DFT results

Formula, Case, Functional, Remark, Thermochemical onset at 0 K [eV]
gas-phase ion-pair formation e⁻ + SnCl4(OMe2) → SnCl3(OMe2)⁺ + Cl⁻ + e⁻, -, r2SCAN-D4//ωB97X-D3(BJ), not checked against measurements, 6.85
the gas-phase dissociative ionization e⁻ + Se(OEt) → Se⁺ + OEt + 2 e⁻, -, PBE0-D3(BJ)//ωB97X-D3(BJ), not checked against measurements; a structure keeps a stray imaginary mode, 12.04
gas-phase ion-pair formation e⁻ + SnMe3(NHMe) → SnMe2(NHMe)⁺ + CH3⁻ + e⁻, -, ωB97M-V//ωB97X-D3(BJ), not checked against measurements, 8.86
gas-phase dissociative ionization e⁻ + Te(vinyl)Cl → Te(vinyl) + Cl⁺ + 2 e⁻, -, PBE0-D3(BJ)//ωB97X-D3(BJ), not checked against measurements, 15.60
gas-phase dissociative ionization e⁻ + tBuCHO → (CH3)3CCO + H⁺ + 2 e⁻, "parent molecule: 2,2-dimethylpropanal", ωB97M-V//ωB97X-D3(BJ), -, 17.21
the gas-phase ion-pair formation e⁻ + CoCl(OH) → Co(OH)⁺ + Cl⁻ + e⁻, -, r2SCAN-D4//ωB97X-D3(BJ), not checked against measurements, 9.03
reaction Ir(CO)(PH₃)(g) + e⁻ → Ir(CO)⁻(g) + PH₃⁺(g) + e⁻, -, ωB97M-V//ωB97X-D3(BJ), "not checked against measurements; unsure, as CCSD(T) disagrees; includes a large, rough spin-orbit shift", 10.72
"gas-phase dissociative electron attachment e⁻ + Fe(C4H6)(CO)2 → Fe(CO)2⁻ + 1,3-C4H6", ligand: butadiene, PBE0-D3(BJ)//ωB97X-D3(BJ), not checked against measurements; a ground state's spin is unsure, 1.02
CO⁺ + Ru(CO)(PH₃) + 2e⁻ fragmentation channel of gas-phase Ru(CO)₂(PH₃) under electron impact, -, B2GP-PLYP-D3(BJ)//ωB97X-D3(BJ), not checked against measurements; a ground state's spin is unsure, 16.31
the gas-phase dissociative electron attachment e⁻ + V(SH)3 → V(SH)2⁻ + SH, -, CCSD(T)//ωB97X-D3(BJ), not checked against measurements; some of this molecule's thresholds have a large triples correction, 1.39
SbH₂⁻ formation through loss of neutral SH in DEA to gaseous SbH₂(SH), -, B2GP-PLYP-D3(BJ)//ωB97X-D3(BJ), not checked against measurements, 1.23
electron-impact fragmentation of SbHCl gas into the cation SbH⁺ and the atomic anion Cl⁻, -, ωB97M-V//ωB97X-D3(BJ), not checked against measurements, 8.15
gas-phase dissociative electron attachment e⁻ + PMe2Ph → PMePh⁻ + CH3, -, PBE0-D3(BJ)//ωB97X-D3(BJ), not checked against measurements, 1.66
the gas-phase dissociative ionization e⁻ + PtMe2(cod) → PtMe2 + cod⁺ + 2 e⁻, "cod: 1,5-cyclooctadiene", ωB97M-V//ωB97X-D3(BJ), not checked against measurements, 11.08
gas-phase dissociative ionization e⁻ + TaCl4(OtBu) → TaCl3(OtBu) + Cl⁺ + 2 e⁻, -, PBE0-D3(BJ)//ωB97X-D3(BJ), not checked against measurements, 16.90
gas-phase DEA reaction CF₃OCHF₂ + e⁻ → CHF₂OCF₂⁻ + F, parent molecule: difluoromethyl trifluoromethyl ether, CCSD(T)//ωB97X-D3(BJ), not checked against measurements, 3.32
EI fragmentation BiBr + e⁻ → Br⁺ + Bi + 2e⁻ in the gas phase, -, ωB97M-V//ωB97X-D3(BJ), not checked against measurements, 14.31
gas-phase dissociative ionization e⁻ + GeMe3(OSiMe3) → GeMe3⁺ + OSiMe3 + 2 e⁻, -, PBE0-D3(BJ)//ωB97X-D3(BJ), not checked against measurements, 10.87
the gas-phase dissociative electron attachment e⁻ + CuCl(PMe3) → CuCl⁻ + PMe3, -, PBE0-D3(BJ)//ωB97X-D3(BJ), not checked against measurements, 0.95
gas-phase dissociative ionization e⁻ + SiH(NEt2)2 → SiH(NEt2)⁺ + NEt2 + 2 e⁻, -, r2SCAN-D4//ωB97X-D3(BJ), not checked against measurements, 9.73
the gas-phase dissociative electron attachment e⁻ + RuCp(SiH3)(CO)2 → RuCp(SiH3)(CO)⁻ (rearranged) + CO, -, r2SCAN-D4//ωB97X-D3(BJ), not checked against measurements, 0.76
the gas-phase ion-pair formation e⁻ + BOI → BI⁺ + O⁻ + e⁻, -, CCSD(T)//ωB97X-D3(BJ), not checked against measurements, 16.23
gas-phase dissociative electron attachment e⁻ + AlMe3 → AlMe2⁻ + CH3, -, B2GP-PLYP-D3(BJ)//ωB97X-D3(BJ), not checked against measurements, 2.64
gas-phase dissociative ionization e⁻ + TaEtCl4 → TaEtCl3⁺ (rearranged) + Cl + 2 e⁻, -, PBE0-D3(BJ)//ωB97X-D3(BJ), not checked against measurements, 10.48